First-principles data

Compound & System & Method & Remark & log10 of the forward rate coefficient in s⁻¹ at 200 °C & log10 of the forward rate coefficient in s⁻¹ at 300 °C & log10 of the forward rate coefficient in s⁻¹ at 400 °C \\
\hline
splitting of surface-bound H2O2 into surface-bound OOH and H on the iridium (111) surface already carrying 1.9 ethylcyclopentadienyl ligands per square nanometer & 1.61 nm² surface supercell & harmonic transition-state theory on optB88-vdW//rev-vdW-DF2 & the same calculation in rev-vdW-DF2 missed its lab check on clean surfaces' barriers & 9.9 & 10.3 & 10.7 \\